Calculated properties

the reaction MoO2(acac)2* + O* → MoO2(acac)* + CH3C(O)2CHC(CH3)O* on Mo(321) (acac: acetylacetonate) was studied in r²SCAN+rVV10//rev-vdW-DF2 (remark: the same calculation in rev-vdW-DF2 missed its lab check; the barrier may be far too high, as the path may not begin at the reactant's lowest pose; only an estimate, as no saddle converged), where its ΔE‡ from the separately adsorbed reactants equals 2.38 eV.

Within optB88-vdW//rev-vdW-DF2, cyclo[C(CCH)CCHCHCH]* + O* → cyclo[C(CCH)CCCHCH]* + OH* on Ir(211) (remark: the same calculation in rev-vdW-DF2 missed its lab check; the barrier may be too low, as DFT didn't follow the whole path) is found to have a ΔE‡ from the separately adsorbed reactants of 1.99 eV.

Within RPBE//rev-vdW-DF2, the reaction Ru(CH3)Cp(CO)2* + O* → Ru(CH3)(CO)2* + cyclo[CH(O)CHCHCHCH]* on Ru(0001) (remark: only an estimate, as no saddle converged) is found to have a ΔE‡ from the separately adsorbed reactants of 1.93 eV.

Within r²SCAN+rVV10//rev-vdW-DF2, the reaction Rh(Me-amd)(CO)2* + O* → Rh(CH3NC(CH3)NCH2)(CO)2* + OH* on Rh(111) (Me-amd: N,N'-dimethylacetamidinate) (remark: the same calculation in rev-vdW-DF2 missed its lab check; the slab's lower magnetic state isn't used) is found to have a ΔE‡ from the separately adsorbed reactants of 1.44 eV.